Computed values

Within r²SCAN+rVV10, melt-quenched amorphous Al0.5B0.45Zr0.05O1.525 (remark: a learned potential made the glass) is found to have a mass density ρm of 2.79 g/cm3.

Within r²SCAN+rVV10, amorphous Zr51Ta34Al15 oxide (remark: a learned potential made the glass; this method failed its lab check; its conductivities tend to be low) is found to have a harmonic (Allen-Feldman) thermal conductivity at 100 K of 0.411 W/m-K, a harmonic (Allen-Feldman) thermal conductivity at 150 K of 0.580 W/m-K, a harmonic (Allen-Feldman) thermal conductivity at 200 K of 0.705 W/m-K, a harmonic (Allen-Feldman) thermal conductivity at 250 K of 0.797 W/m-K, a harmonic (Allen-Feldman) thermal conductivity at 400 K of 0.949 W/m-K and a harmonic (Allen-Feldman) thermal conductivity at 500 K of 0.998 W/m-K.

Within r2SCAN, melt-quenched amorphous Ge0.37Te0.25S0.38 (remark: a learned potential made the glass) is found to have a static dielectric constant ε0 of 13.340.

Within a learned potential, melt-quenched amorphous Ga0.13As0.21Te0.66 is found to have a dens. of 5.366 g/cm3, a number of atoms per unit volume of 29.645 atoms/nm³ and a ⟨CN⟩ of 2.650.

melt-quenched amorphous Ta0.55Hf0.45O2.275 was studied in r2SCAN (remark: a learned potential made the glass), where its static dielectric constant ε0 equals 18.564.

melt-quenched amorphous Ga0.28Sb0.12Se0.6 was studied in r²SCAN+rVV10 (remark: a learned potential made the glass; this method failed its lab check; its conductivities tend to be low), where its harmonic (Allen-Feldman) thermal conductivity at 600 K equals 0.194 W/m-K.

melt-quenched amorphous Hf0.95Al0.05O1.975 was studied in r2SCAN (remark: a learned potential made the glass), where its static dielectric constant ε0 equals 17.588.

amorphous Sb36Te42Se22 was studied in r²SCAN+rVV10 (remark: a learned potential made the glass), where its constant-volume specific heat (harmonic approximation, 100 K) equals 0.179 J/g·K, its constant-volume specific heat (harmonic approximation, 150 K) equals 0.198 J/g·K, its constant-volume specific heat (harmonic approximation, 200 K) equals 0.206 J/g·K, its constant-volume specific heat (harmonic approximation, 250 K) equals 0.210 J/g·K, its constant-volume specific heat (harmonic approximation, 300 K) equals 0.212 J/g·K and its constant-volume specific heat (harmonic approximation, 400 K) equals 0.214 J/g·K.